DFT results

CuHg2Be2GaTe6 (space group C2) by HSE → calculated lowest direct bandgap 1.54 eV